Relaxed structures from a DFT study of Mn substituting for Cu at the coincidence interface of Al-terminated θ-CuAl2(001) with N-terminated WC-type TaN(0001)

They can include metastable forms and reference structures, such as a clean host or a free molecule. Learned potentials proposed many of the starting structures, and made any amorphous part.

A slab (Al70Cu35N60Ta45), relaxed in r2SCAN with the first 48 atoms held:
210
Lattice="6.0007 6.0007 0 -12.0015 6.0007 0 0 0 35.67" pbc="T T F"
Ta 0.441 1.294 13.439
Ta 2.414 3.296 13.401
Ta -6.003 5.741 13.444
Ta -8.792 6.501 13.379
Ta -3.972 7.672 13.428
Ta -4.737 10.483 13.443
Ta -2.379 2.1 13.466
Ta -5.167 2.895 13.484
Ta -0.363 4.107 13.478
Ta -3.17 4.881 13.535
Ta 4.445 5.267 13.467
Ta 1.62 6.073 13.479
Ta -1.151 6.881 13.515
Ta -6.811 8.509 13.485
Ta -2.006 9.705 13.464
N 0.851 2.896 14.829
N -1.916 3.66 14.823
N -4.884 4.519 14.79
N -7.643 5.353 14.808
N 0.045 5.705 14.819
N -10.351 6.089 14.806
N -2.757 6.54 14.824
N -5.588 7.357 14.766
N 2.057 7.645 14.844
N -8.462 8.091 14.787
N -3.585 9.213 14.848
N -1.157 0.886 14.882
N 2.834 4.846 14.869
N -6.291 10.122 14.871
N -0.752 8.518 15.038
Al -6.489 4.3 15.822
Al -5.239 8.851 15.843
Al -0.708 2.571 15.868
Al 3.184 6.413 15.864
Al -8.789 6.513 15.942
Al -2.411 8.03 15.896
Al -5.866 11.696 15.854
Al 2.431 3.262 15.98
Cu -4.394 6.072 15.993
Al 0.871 7.958 16.275
Cu -2.256 4.601 16.615
Al 0.235 5.35 16.665
Al -6.303 6.619 17.544
Al -4.516 4.263 17.617
Cu -1.063 0.654 17.703
Cu -2.762 2.56 17.84
Cu -3.429 9.233 17.809
Cu -8.434 8.206 17.868
N -1.25 0.968 6.515
N 0.751 2.969 6.51
N -2.046 3.766 6.535
N -4.841 4.563 6.535
N 2.753 4.971 6.513
N -7.643 5.362 6.508
N -0.045 5.766 6.534
N -10.449 6.167 6.499
N -2.842 6.562 6.536
N -5.645 7.365 6.512
N 1.955 7.767 6.533
N -8.447 8.169 6.498
N -0.841 8.562 6.533
N -3.644 9.365 6.512
N -6.45 10.17 6.506
Ta 0.403 1.316 7.565
Ta -2.394 2.114 7.592
Ta -5.192 2.912 7.6
Ta 2.405 3.317 7.561
Ta -0.393 4.114 7.589
Ta -3.191 4.912 7.605
Ta 4.405 5.317 7.573
Ta -5.994 5.714 7.578
Ta 1.607 6.115 7.591
Ta -8.796 6.516 7.553
Ta -1.191 6.912 7.602
Ta -3.994 7.715 7.579
Ta -6.795 8.516 7.566
Ta -1.993 9.714 7.578
Ta -4.796 10.516 7.564
N -1.177 0.893 9.141
N 0.822 2.896 9.135
N 2.827 4.899 9.14
N -7.568 5.285 9.136
N -10.377 6.09 9.124
N -5.571 7.291 9.14
N -8.372 8.095 9.125
N -3.567 9.287 9.14
N -6.373 10.092 9.134
N -1.975 3.694 9.162
N -4.768 4.488 9.163
N 0.027 5.695 9.161
N -2.766 6.486 9.165
N 2.027 7.694 9.161
N -0.768 8.487 9.162
Ta 0.423 1.292 10.542
Ta 2.426 3.294 10.535
Ta -8.775 6.49 10.525
Ta -6.774 8.494 10.546
Ta -4.773 10.489 10.542
Ta -2.374 2.093 10.571
Ta -5.172 2.892 10.581
Ta -0.375 4.094 10.568
Ta -3.172 4.889 10.588
Ta 4.429 5.293 10.554
Ta -5.972 5.692 10.555
Ta 1.628 6.094 10.569
Ta -1.17 6.891 10.585
Ta -3.97 7.686 10.554
Ta -1.968 9.687 10.557
N -1.175 0.89 11.993
N 0.82 2.891 11.978
N -1.98 3.698 12.025
N -4.778 4.498 12.026
N 2.835 4.899 11.992
N -7.58 5.293 11.98
N 0.025 5.7 12.019
N -10.387 6.095 11.968
N -2.764 6.479 12.026
N -5.591 7.309 11.982
N 2.022 7.699 12.018
N -8.379 8.103 11.964
N -0.774 8.499 12.023
N -3.571 9.291 11.986
N -6.373 10.095 11.997
Cu -10.684 7.28 17.72
Cu 2.177 6.399 18.112
Cu -0.381 3.378 18.178
Cu -6.941 3.875 18.218
Cu -3.757 6.667 18.229
Cu -6.062 9.103 18.189
Al -8.802 5.529 18.501
Al 3.874 4.605 18.878
Al -2.316 4.722 19.227
Al -1.656 7.634 19.189
Al -5.514 11.45 19.343
Al 0.315 5.617 19.548
Al 1.736 2.952 19.61
Al -1.538 1.48 19.814
Al -4.322 2.533 19.774
Al -5.544 5.417 19.806
Al -7.293 7.432 19.888
Al -4.368 8.539 19.901
Cu -9.576 6.623 20.547
Cu -6.487 3.313 20.667
Cu -0.528 3.543 20.668
Cu 2.429 6.321 20.66
Cu -3.47 6.377 20.711
Cu -6.485 9.545 20.688
Al -7.595 5.403 21.725
Al 0.424 1.467 21.816
Al 4.46 5.47 21.819
Al -4.418 10.449 21.84
Al -1.476 5.496 21.926
Al -2.521 8.454 21.896
Al -2.617 2.473 22.046
Al -4.464 4.346 22.008
Al 1.484 4.426 22.008
Al -5.627 7.32 21.998
Al 0.434 7.357 21.986
Al -8.613 8.566 21.996
Cu -6.56 3.446 23.11
Cu -0.568 3.437 23.123
Cu -3.509 6.438 23.116
Cu -9.568 6.473 23.119
Cu 2.474 6.442 23.218
Cu -6.523 9.46 23.163
Al -5.777 11.67 23.872
Al -8.563 4.417 24.083
Al -4.445 8.469 24.135
Al 0.4 5.412 24.229
Al 1.433 2.518 24.309
Al -4.602 2.551 24.272
Al 3.413 4.369 24.3
Al -2.561 4.462 24.271
Al -5.637 5.525 24.285
Al -7.565 7.441 24.274
Al -1.554 1.563 24.428
Al -1.497 7.394 24.369
Cu -3.592 6.505 25.538
Cu -6.738 3.507 25.583
Cu -0.566 3.52 25.748
Al -9.808 6.181 25.667
Al -6.243 9.683 25.713
Al 2.384 6.505 25.807
Cu -3.013 2.918 26.103
Cu -0.219 0.137 26.217
Cu -5.84 7.337 26.217
Cu 1.837 4.131 26.321
Al -3.303 9.367 26.433
Cu -8.422 8.32 26.521
Al -7.483 5.591 26.629
Cu 0.03 5.827 26.623
Al -4.845 4.68 26.83
Cu -1.724 7.57 26.901
Cu 0.798 8.108 26.917
Al -2.242 5.039 27.132
Al 1.068 1.939 27.259
Al 4.049 4.904 27.4
Al -1.565 1.695 27.641
Al -3.977 7.194 27.961
Al -4.889 10.863 28.046
Al -6.58 8.605 28.382
Al -0.769 9.358 28.368
Al -0.038 4.014 28.461
Al 1.816 6.131 28.512
Al -3.681 2.862 28.715
Al -8.859 6.688 28.668
Al 2.622 3.336 28.943
Al -6.154 5.93 29.043
Al -0.996 6.547 29.084
Al -3.431 5.255 29.663

A slab (Al70Cu34MnN60Ta45, net moment 3.5 μB), relaxed in r2SCAN with the first 48 atoms held:
210
Lattice="6.0007 6.0007 0 -12.0015 6.0007 0 0 0 35.67" pbc="T T F"
Ta 0.441 1.294 13.439
Ta 2.414 3.296 13.401
Ta -6.003 5.741 13.444
Ta -8.792 6.501 13.379
Ta -3.972 7.672 13.428
Ta -4.737 10.483 13.443
Ta -2.379 2.1 13.466
Ta -5.167 2.895 13.484
Ta -0.363 4.107 13.478
Ta -3.17 4.881 13.535
Ta 4.445 5.267 13.467
Ta 1.62 6.073 13.479
Ta -1.151 6.881 13.515
Ta -6.811 8.509 13.485
Ta -2.006 9.705 13.464
N 0.851 2.896 14.829
N -1.916 3.66 14.823
N -4.884 4.519 14.79
N -7.643 5.353 14.808
N 0.045 5.705 14.819
N -10.351 6.089 14.806
N -2.757 6.54 14.824
N -5.588 7.357 14.766
N 2.057 7.645 14.844
N -8.462 8.091 14.787
N -3.585 9.213 14.848
N -1.157 0.886 14.882
N 2.834 4.846 14.869
N -6.291 10.122 14.871
N -0.752 8.518 15.038
Al -6.489 4.3 15.822
Al -5.239 8.851 15.843
Al -0.708 2.571 15.868
Al 3.184 6.413 15.864
Al -8.789 6.513 15.942
Al -2.411 8.03 15.896
Al -5.866 11.696 15.854
Al 2.431 3.262 15.98
Cu -4.394 6.072 15.993
Al 0.871 7.958 16.275
Cu -2.256 4.601 16.615
Al 0.235 5.35 16.665
Al -6.303 6.619 17.544
Al -4.516 4.263 17.617
Cu -1.063 0.654 17.703
Cu -2.762 2.56 17.84
Cu -3.429 9.233 17.809
Cu -8.434 8.206 17.868
N -1.25 0.968 6.515
N 0.751 2.969 6.51
N -2.046 3.766 6.535
N -4.841 4.563 6.535
N 2.753 4.971 6.513
N -7.643 5.362 6.508
N -0.045 5.766 6.534
N -10.449 6.167 6.499
N -2.842 6.562 6.536
N -5.645 7.365 6.512
N 1.956 7.767 6.533
N -8.447 8.169 6.498
N -0.841 8.561 6.533
N -3.644 9.365 6.512
N -6.45 10.17 6.506
Ta 0.403 1.315 7.564
Ta -2.394 2.114 7.592
Ta -5.192 2.912 7.6
Ta 2.405 3.318 7.561
Ta -0.393 4.114 7.589
Ta -3.191 4.912 7.605
Ta 4.405 5.317 7.573
Ta -5.994 5.714 7.578
Ta 1.607 6.115 7.591
Ta -8.796 6.516 7.553
Ta -1.191 6.912 7.602
Ta -3.994 7.715 7.578
Ta -6.795 8.516 7.566
Ta -1.993 9.714 7.578
Ta -4.796 10.515 7.564
N -1.177 0.893 9.141
N 0.822 2.896 9.135
N 2.827 4.899 9.139
N -7.568 5.285 9.136
N -10.377 6.09 9.124
N -5.571 7.291 9.14
N -8.372 8.095 9.124
N -3.567 9.287 9.14
N -6.373 10.092 9.134
N -1.975 3.694 9.162
N -4.768 4.488 9.163
N 0.027 5.695 9.161
N -2.766 6.486 9.165
N 2.027 7.694 9.161
N -0.768 8.487 9.162
Ta 0.423 1.292 10.541
Ta 2.426 3.294 10.534
Ta -8.775 6.49 10.524
Ta -6.774 8.494 10.546
Ta -4.773 10.489 10.542
Ta -2.374 2.093 10.57
Ta -5.172 2.892 10.581
Ta -0.375 4.093 10.568
Ta -3.172 4.889 10.588
Ta 4.429 5.293 10.554
Ta -5.972 5.692 10.555
Ta 1.628 6.094 10.569
Ta -1.17 6.891 10.585
Ta -3.97 7.686 10.554
Ta -1.968 9.687 10.557
N -1.175 0.89 11.993
N 0.82 2.891 11.978
N -1.98 3.698 12.025
N -4.779 4.498 12.026
N 2.835 4.899 11.992
N -7.58 5.293 11.98
N 0.025 5.701 12.019
N -10.387 6.095 11.968
N -2.764 6.479 12.026
N -5.59 7.309 11.982
N 2.022 7.699 12.018
N -8.379 8.103 11.964
N -0.774 8.499 12.023
N -3.571 9.29 11.986
N -6.373 10.095 11.997
Cu -10.684 7.272 17.72
Cu 2.154 6.403 18.074
Cu -0.388 3.389 18.161
Cu -6.932 3.858 18.223
Cu -6.062 9.088 18.198
Cu -3.801 6.686 18.251
Al -8.79 5.525 18.527
Al 3.869 4.61 18.901
Al -2.342 4.739 19.221
Al -1.693 7.641 19.217
Al -5.492 11.415 19.324
Al 0.292 5.647 19.511
Al 1.731 2.922 19.608
Al -4.449 2.536 19.696
Al -1.471 1.487 19.806
Al -5.581 5.428 19.817
Al -7.323 7.438 19.912
Al -4.361 8.601 19.933
Cu -0.532 3.581 20.621
Cu 2.428 6.367 20.569
Cu -9.592 6.601 20.59
Cu -6.56 3.351 20.693
Cu -3.507 6.401 20.721
Cu -6.497 9.545 20.712
Al -7.629 5.438 21.838
Al 4.489 5.509 21.781
Al 0.422 1.464 21.866
Al -2.663 2.584 21.89
Al 1.488 4.45 21.929
Al -1.508 5.532 21.902
Al 0.39 7.4 21.949
Al -4.48 10.479 21.926
Al -4.531 4.372 22.03
Al -5.648 7.371 22.027
Al -8.629 8.536 22.04
Al -2.574 8.478 21.95
Cu -0.557 3.5 23.029
Cu -6.6 3.452 23.14
Cu -3.548 6.459 23.133
Cu 2.417 6.487 23.069
Cu -9.601 6.462 23.202
Cu -6.544 9.476 23.226
Al -1.629 1.584 24.057
Al 3.373 4.445 24.078
Al -5.782 11.645 24.071
Al -8.634 4.401 24.221
Al -2.593 4.423 24.243
Al 0.371 5.491 24.153
Al -4.618 2.481 24.329
Al 1.449 2.518 24.318
Al -5.651 5.529 24.264
Al -1.56 7.417 24.348
Al -4.554 8.461 24.256
Al -7.583 7.433 24.362
Cu -6.704 3.388 25.613
Cu -0.514 3.502 25.57
Cu -3.556 6.492 25.586
Al 2.535 6.395 25.789
Al -6.525 9.747 25.946
Al -9.951 6.078 25.988
Cu -2.82 2.708 26.09
Al -0.643 0.975 26.327
Cu 2.903 4.126 26.44
Cu -5.718 7.371 26.415
Al -4.703 4.486 26.548
Al -7.408 5.53 26.545
Cu 0.301 5.654 26.574
Al -3.373 9.111 26.551
Cu 1.349 2.29 26.8
Cu -8.198 7.858 26.787
Al -2.052 4.932 26.98
Cu -1.584 7.449 26.951
Mn 1.121 7.928 27.486
Al -6.776 3.455 28.214
Al 4.555 5.151 28.223
Al -3.694 6.694 28.153
Al -0.079 3.687 28.304
Al -4.796 10.528 28.32
Al -2.341 1.847 28.447
Al 1.939 5.636 28.532
Al -6.535 8.503 28.648
Al 0.399 1.09 28.827
Al 2.688 3.074 28.822
Al -0.654 6.338 28.926
Al -8.83 6.409 28.851
Al -4.007 3.997 29.031
Al -6.099 5.901 29.007

A slab (Al70Cu34MnN60Ta45, net moment 2.5 μB), relaxed in r2SCAN with the first 48 atoms held:
210
Lattice="6.0007 6.0007 0 -12.0015 6.0007 0 0 0 35.67" pbc="T T F"
Ta 0.441 1.294 13.439
Ta 2.414 3.296 13.401
Ta -6.003 5.741 13.444
Ta -8.792 6.501 13.379
Ta -3.972 7.672 13.428
Ta -4.737 10.483 13.443
Ta -2.379 2.1 13.466
Ta -5.167 2.895 13.484
Ta -0.363 4.107 13.478
Ta -3.17 4.881 13.535
Ta 4.445 5.267 13.467
Ta 1.62 6.073 13.479
Ta -1.151 6.881 13.515
Ta -6.811 8.509 13.485
Ta -2.006 9.705 13.464
N 0.851 2.896 14.829
N -1.916 3.66 14.823
N -4.884 4.519 14.79
N -7.643 5.353 14.808
N 0.045 5.705 14.819
N -10.351 6.089 14.806
N -2.757 6.54 14.824
N -5.588 7.357 14.766
N 2.057 7.645 14.844
N -8.462 8.091 14.787
N -3.585 9.213 14.848
N -1.157 0.886 14.882
N 2.834 4.846 14.869
N -6.291 10.122 14.871
N -0.752 8.518 15.038
Al -6.489 4.3 15.822
Al -5.239 8.851 15.843
Al -0.708 2.571 15.868
Al 3.184 6.413 15.864
Al -8.789 6.513 15.942
Al -2.411 8.03 15.896
Al -5.866 11.696 15.854
Al 2.431 3.262 15.98
Cu -4.394 6.072 15.993
Al 0.871 7.958 16.275
Cu -2.256 4.601 16.615
Al 0.235 5.35 16.665
Al -6.303 6.619 17.544
Al -4.516 4.263 17.617
Cu -1.063 0.654 17.703
Cu -2.762 2.56 17.84
Cu -3.429 9.233 17.809
Cu -8.434 8.206 17.868
N -1.25 0.968 6.515
N 0.751 2.969 6.51
N -2.046 3.766 6.535
N -4.841 4.563 6.535
N 2.753 4.971 6.513
N -7.643 5.362 6.508
N -0.045 5.766 6.534
N -10.449 6.167 6.499
N -2.842 6.562 6.536
N -5.645 7.365 6.512
N 1.956 7.767 6.533
N -8.447 8.169 6.498
N -0.841 8.562 6.533
N -3.644 9.365 6.512
N -6.45 10.17 6.506
Ta 0.403 1.315 7.564
Ta -2.394 2.114 7.592
Ta -5.192 2.912 7.6
Ta 2.405 3.317 7.561
Ta -0.393 4.114 7.589
Ta -3.191 4.912 7.605
Ta 4.405 5.317 7.573
Ta -5.994 5.714 7.578
Ta 1.607 6.115 7.591
Ta -8.796 6.516 7.553
Ta -1.191 6.912 7.602
Ta -3.994 7.715 7.579
Ta -6.795 8.516 7.566
Ta -1.992 9.714 7.578
Ta -4.796 10.515 7.564
N -1.177 0.893 9.141
N 0.822 2.896 9.135
N 2.827 4.899 9.139
N -7.568 5.285 9.136
N -10.377 6.09 9.124
N -5.571 7.291 9.14
N -8.372 8.095 9.124
N -3.567 9.287 9.14
N -6.373 10.092 9.134
N -1.975 3.694 9.162
N -4.768 4.488 9.163
N 0.027 5.695 9.161
N -2.766 6.486 9.165
N 2.027 7.694 9.161
N -0.768 8.487 9.162
Ta 0.423 1.292 10.541
Ta 2.426 3.294 10.535
Ta -8.775 6.49 10.525
Ta -6.774 8.494 10.546
Ta -4.773 10.489 10.542
Ta -2.374 2.093 10.57
Ta -5.172 2.892 10.581
Ta -0.375 4.093 10.568
Ta -3.172 4.889 10.588
Ta 4.429 5.293 10.554
Ta -5.972 5.692 10.555
Ta 1.628 6.094 10.569
Ta -1.17 6.891 10.585
Ta -3.97 7.686 10.554
Ta -1.968 9.687 10.557
N -1.175 0.89 11.993
N 0.82 2.891 11.978
N -1.98 3.698 12.025
N -4.779 4.498 12.026
N 2.835 4.899 11.992
N -7.58 5.293 11.98
N 0.025 5.701 12.018
N -10.387 6.095 11.968
N -2.764 6.479 12.026
N -5.59 7.309 11.982
N 2.022 7.699 12.018
N -8.379 8.102 11.964
N -0.774 8.499 12.023
N -3.571 9.29 11.986
N -6.373 10.095 11.996
Cu -10.682 7.269 17.727
Cu 2.158 6.4 18.082
Cu -0.388 3.382 18.169
Cu -6.936 3.849 18.223
Cu -3.795 6.675 18.249
Cu -6.059 9.09 18.193
Al -8.793 5.524 18.521
Al 3.872 4.609 18.871
Al -2.338 4.72 19.226
Al -1.688 7.626 19.225
Al -5.5 11.42 19.332
Al 0.296 5.628 19.524
Al 1.738 2.93 19.608
Al -4.438 2.508 19.7
Al -1.505 1.474 19.806
Al -5.591 5.416 19.817
Al -7.329 7.428 19.908
Al -4.358 8.58 19.927
Cu -0.53 3.559 20.636
Cu 2.423 6.334 20.592
Cu -9.599 6.596 20.58
Cu -6.55 3.333 20.69
Cu -3.508 6.374 20.712
Cu -6.5 9.539 20.688
Al -7.626 5.415 21.826
Al 4.455 5.473 21.792
Al 0.42 1.462 21.852
Al -2.665 2.56 21.902
Al -1.498 5.515 21.91
Al -2.547 8.427 21.95
Al -4.465 10.446 21.915
Al -4.532 4.35 22.017
Al 1.502 4.42 21.954
Al -5.655 7.345 22.008
Al 0.399 7.369 21.957
Al -8.637 8.533 22.031
Cu -6.586 3.406 23.148
Cu -0.548 3.482 23.051
Cu -3.532 6.42 23.124
Cu 2.432 6.446 23.104
Cu -9.609 6.43 23.185
Cu -6.549 9.472 23.19
Al -5.849 11.682 23.979
Al -1.667 1.611 24.086
Al -8.611 4.357 24.194
Al 3.389 4.364 24.238
Al 0.474 5.39 24.206
Al -4.515 8.444 24.175
Al -4.608 2.457 24.325
Al -2.569 4.427 24.266
Al -5.668 5.51 24.258
Al -7.592 7.425 24.29
Al 1.456 2.43 24.386
Al -1.516 7.321 24.429
Cu -0.499 3.471 25.626
Cu -3.604 6.477 25.565
Cu -0.734 9.357 25.617
Al -10.034 5.868 25.918
Al 2.537 6.435 25.878
Al -6.226 9.838 25.887
Cu -2.831 2.767 26.095
Al -0.726 0.9 26.325
Cu 1.959 4.164 26.331
Cu -5.849 7.385 26.251
Al -4.773 4.5 26.548
Al -7.47 5.548 26.501
Cu 0.11 5.853 26.529
Cu -8.264 8.376 26.531
Al -3.551 9.127 26.591
Cu 1.327 1.943 26.948
Al -2.145 4.941 27.122
Mn -1.76 7.507 27.1
Cu 1.048 8.033 27.235
Al 4.289 5.005 27.906
Al -3.926 6.725 28.112
Al -0.017 3.702 28.193
Al -6.755 3.399 28.267
Al -2.529 1.868 28.445
Al -9.051 6.492 28.51
Al -6.613 8.455 28.494
Al -5.017 10.578 28.468
Al 1.816 5.708 28.595
Al 2.609 3.11 28.796
Al 0.051 1.055 28.908
Al -4.116 3.991 29.047
Al -6.271 5.851 28.962
Al -0.649 6.404 28.973

A slab (Al70Cu34MnN60Ta45, net moment 3 μB), relaxed in r2SCAN with the first 48 atoms held:
210
Lattice="6.0007 6.0007 0 -12.0015 6.0007 0 0 0 35.67" pbc="T T F"
Ta 0.441 1.294 13.439
Ta 2.414 3.296 13.401
Ta -6.003 5.741 13.444
Ta -8.792 6.501 13.379
Ta -3.972 7.672 13.428
Ta -4.737 10.483 13.443
Ta -2.379 2.1 13.466
Ta -5.167 2.895 13.484
Ta -0.363 4.107 13.478
Ta -3.17 4.881 13.535
Ta 4.445 5.267 13.467
Ta 1.62 6.073 13.479
Ta -1.151 6.881 13.515
Ta -6.811 8.509 13.485
Ta -2.006 9.705 13.464
N 0.851 2.896 14.829
N -1.916 3.66 14.823
N -4.884 4.519 14.79
N -7.643 5.353 14.808
N 0.045 5.705 14.819
N -10.351 6.089 14.806
N -2.757 6.54 14.824
N -5.588 7.357 14.766
N 2.057 7.645 14.844
N -8.462 8.091 14.787
N -3.585 9.213 14.848
N -1.157 0.886 14.882
N 2.834 4.846 14.869
N -6.291 10.122 14.871
N -0.752 8.518 15.038
Al -6.489 4.3 15.822
Al -5.239 8.851 15.843
Al -0.708 2.571 15.868
Al 3.184 6.413 15.864
Al -8.789 6.513 15.942
Al -2.411 8.03 15.896
Al -5.866 11.696 15.854
Al 2.431 3.262 15.98
Cu -4.394 6.072 15.993
Al 0.871 7.958 16.275
Cu -2.256 4.601 16.615
Al 0.235 5.35 16.665
Al -6.303 6.619 17.544
Al -4.516 4.263 17.617
Cu -1.063 0.654 17.703
Cu -2.762 2.56 17.84
Cu -3.429 9.233 17.809
Cu -8.434 8.206 17.868
N -1.25 0.968 6.515
N 0.751 2.969 6.51
N -2.046 3.766 6.535
N -4.841 4.563 6.535
N 2.753 4.971 6.513
N -7.643 5.362 6.508
N -0.045 5.766 6.534
N -10.449 6.167 6.499
N -2.842 6.563 6.536
N -5.645 7.365 6.512
N 1.956 7.767 6.533
N -8.447 8.169 6.498
N -0.841 8.562 6.533
N -3.644 9.365 6.512
N -6.45 10.17 6.506
Ta 0.403 1.315 7.564
Ta -2.394 2.114 7.592
Ta -5.192 2.912 7.6
Ta 2.405 3.317 7.561
Ta -0.393 4.114 7.589
Ta -3.191 4.912 7.605
Ta 4.405 5.317 7.573
Ta -5.994 5.714 7.578
Ta 1.607 6.115 7.591
Ta -8.796 6.516 7.553
Ta -1.191 6.912 7.602
Ta -3.994 7.715 7.578
Ta -6.795 8.516 7.566
Ta -1.992 9.714 7.578
Ta -4.796 10.515 7.564
N -1.177 0.893 9.141
N 0.822 2.896 9.135
N 2.827 4.899 9.139
N -7.568 5.285 9.136
N -10.377 6.09 9.124
N -5.571 7.291 9.14
N -8.372 8.095 9.124
N -3.567 9.287 9.14
N -6.373 10.092 9.133
N -1.975 3.694 9.162
N -4.768 4.488 9.163
N 0.027 5.695 9.161
N -2.765 6.486 9.165
N 2.027 7.694 9.161
N -0.768 8.487 9.162
Ta 0.423 1.292 10.541
Ta 2.426 3.294 10.534
Ta -8.775 6.49 10.524
Ta -6.774 8.494 10.546
Ta -4.773 10.489 10.542
Ta -2.374 2.093 10.571
Ta -5.172 2.892 10.581
Ta -0.375 4.093 10.568
Ta -3.172 4.889 10.588
Ta 4.429 5.293 10.554
Ta -5.972 5.692 10.555
Ta 1.628 6.094 10.569
Ta -1.17 6.891 10.585
Ta -3.97 7.686 10.554
Ta -1.968 9.687 10.557
N -1.175 0.89 11.993
N 0.82 2.891 11.978
N -1.981 3.698 12.025
N -4.779 4.498 12.026
N 2.835 4.899 11.992
N -7.58 5.293 11.98
N 0.025 5.701 12.019
N -10.387 6.095 11.968
N -2.763 6.479 12.026
N -5.59 7.309 11.982
N 2.022 7.7 12.018
N -8.379 8.103 11.964
N -0.774 8.499 12.023
N -3.571 9.29 11.986
N -6.373 10.095 11.997
Cu -10.684 7.268 17.704
Cu 2.148 6.405 18.071
Cu -0.39 3.384 18.163
Cu -6.934 3.867 18.224
Cu -6.065 9.092 18.201
Cu -3.791 6.681 18.256
Al -8.799 5.527 18.526
Al 3.858 4.608 18.9
Al -2.343 4.733 19.233
Al -1.691 7.653 19.236
Al -5.497 11.42 19.336
Al 0.289 5.64 19.512
Al 1.722 2.889 19.607
Al -4.432 2.546 19.709
Al -1.478 1.485 19.806
Al -5.563 5.431 19.824
Al -7.317 7.433 19.916
Al -4.362 8.584 19.934
Cu -0.54 3.572 20.626
Cu 2.426 6.364 20.559
Cu -9.588 6.578 20.606
Cu -6.539 3.352 20.705
Cu -3.493 6.397 20.744
Cu -6.498 9.539 20.71
Al -7.592 5.426 21.809
Al 4.474 5.499 21.779
Al 0.427 1.452 21.864
Al -2.659 2.577 21.897
Al 1.468 4.448 21.896
Al -1.487 5.521 21.933
Al -4.484 10.436 21.939
Al 0.401 7.39 21.962
Al -8.651 8.516 22.023
Al -2.541 8.451 21.964
Al -4.519 4.386 22.052
Al -5.631 7.353 22.058
Cu -0.545 3.471 23.046
Cu 2.425 6.479 23.059
Cu -6.54 3.435 23.169
Cu -9.591 6.417 23.195
Cu -3.531 6.455 23.166
Cu -6.582 9.45 23.21
Al 3.267 4.41 24.043
Al -5.84 11.615 24.041
Al -1.642 1.587 24.091
Al -8.566 4.322 24.127
Al -2.582 4.397 24.227
Al 0.468 5.389 24.227
Al 1.443 2.449 24.337
Al -4.574 2.462 24.337
Al -7.563 7.382 24.346
Al -4.564 8.496 24.313
Al -5.598 5.509 24.393
Al -1.497 7.388 24.377
Cu -0.451 3.415 25.626
Cu -3.596 6.528 25.603
Cu -6.629 3.474 25.659
Al -9.799 6.022 25.707
Al 2.556 6.397 25.884
Al -6.869 9.77 25.866
Cu -2.8 2.739 26.126
Cu -5.798 7.549 26.349
Al -0.772 0.758 26.37
Mn 2.333 3.976 26.405
Cu 0.281 5.636 26.64
Al -3.092 9.371 26.586
Cu -8.298 7.808 26.778
Al -4.642 4.488 26.87
Al -2.048 5.024 26.853
Al -7.237 5.565 26.906
Cu -1.548 7.458 26.912
Cu 1.244 1.837 26.956
Cu 0.996 7.972 27.047
Al -3.837 7.037 28.065
Al -5.249 9.761 28.125
Al -0.113 3.564 28.181
Al 4.275 4.973 28.215
Al -9.465 6.001 28.408
Al -0.731 9.266 28.356
Al -2.641 1.871 28.53
Al 1.73 5.653 28.66
Al 2.568 2.882 28.891
Al -6.832 7.709 28.869
Al 0.028 0.908 28.953
Al -0.895 6.24 28.995
Al -3.079 4.484 29.332
Al -5.632 5.425 29.377
